Task: estimate the r2SCAN on r2SCAN+rVV10 geometries result for a surface Ir atom (bonded to 9 Ir, and to O of the adsorbate; 1.2 Å below the adsorbate-free surface's top heavy atom; one of 2 alike) beside reacted EtCOOH (split into C3H5O (on Ir and O) and OH (on Ir)) on Ir(111) surface with a 1/4 ML (2×2) oxygen overlayer in fcc hollow sites (surface concentration Γ = 0.98 nm⁻²) (remark: other products may be lower).
Answer: Bader charge of Ir (ground state) 0.28 e, Bader charge of Ir (with the core hole, counting its charge) 0.10 e and range of the initial-state Ir 4f7/2 shifts over the like atoms (highest less lowest) 0.09 eV